{"formula": "InGaZnO4 in the amorphous phase", "case": "Ga atom (bonded to 4 O; 3.57 Å from the defect) at an O vacancy (charge +2; the missing O was bonded to 3 In and 1 Ga; nearest metals In at 2.2 Å, Ga at 2.2 Å, In at 2.4 Å, In at 2.9 Å and Zn at 3.5 Å)", "xc": "DFT-r2SCAN", "remark": "such values missed their lab check; a learned potential made the glass", "gallium-71 quadrupolar coupling C_Q [MHz]": 12.3, "electric field gradient asymmetry parameter": 0.67}